Simulation summary

DFT-HSE06 gives AgSbO₃ (R3̄c, No. 167) a calculated VBM–CBM gap of 1.14 eV. Experiment gives AgSbO3 (phase not stated) a band gap of 2.3 eV.

DFT-r2SCAN gives a (0001)-oriented Mg₂Ti₃N₂ surface (P6₃/mmc, No. 194) (remark: on (0001), next to Mg) a final-state energy for H₂O dissociation onto adjacent sites (r2SCAN) of -2.60 eV.

DFT-r2SCAN predicts that Fe₂Sn₂Si (Cmme, No. 67) has a net magnetization of 0.00 μB/atom.

DFT-r2SCAN gives the (0001) surface of Y2CF2 (P-3m1) a surface energy σ of 0.36 J/m^2.

DFT-r2SCAN gives Sc₃CuZn₂N (Fd3̄m, No. 227) a net magnetization of 0.03 μB/atom.

DFT-HSE06 gives Tl₂Ti₄O₉ (P1̄, No. 2) a calculated min. direct gap of 3.93 eV.

DFT-r2SCAN predicts that NaLiSc₂Hf₄S₁₂ (Cm, No. 8) has a net magnetization of 0.00 μB/atom.

r2SCAN+rVV10 predicts that LiBiMg₄Te₃ (R3m, No. 160) has a mean atomic volume of 31.1 Å3/atom.

DFT-HSE06 predicts that CuNbF₈ (P2/c, No. 13) has a calculated min. direct gap of 3.82 eV and a calculated energy gap including spin-orbit interaction of 3.72 eV.

DFT-r2SCAN predicts that MgZnAs4 (P2221) has a shear modulus G of 26 GPa and a Young's modulus of 65 GPa.

DFT-r2SCAN gives ZrRuIr₂ (P4/mmm, No. 123) a formation energy of -0.60 eV per atom.

DFT-r2SCAN predicts that Sc₃N₂H₃ (R3̄m, No. 166) has a formation energy of -1.37 eV per atom.

DFT-r2SCAN predicts that a (001)-oriented ThCr2Si2-type SmCo₂Si₂ surface (different surface termination, without spin polarization) has an electron work function of 2.07 eV.

DFT-HSE06 predicts that YRh₃O₆ (C2/m, No. 12) has a calculated VBM–CBM gap of 3.34 eV.

r2SCAN+rVV10 predicts that La₃OsSbSiO₂Br (P4/nmm, No. 129) has a Wulff-shape surface energy Σγ_hkl A_hkl/ΣA_hkl of 0.59 J/m^2, a surface area fraction of the dominant form on the equilibrium crystal shape of 67 %, a Wulff shape flatness of 4.4, a Wulff shape elongation of 1, a sphericity of the equilibrium crystal shape of 0.66 and a 5 nm particle formation energy of -2.162 eV per atom.

DFT-r2SCAN predicts that Nb₂₀Co₃Pt₆Al (Pm, No. 6) has a B_0 of 207 GPa.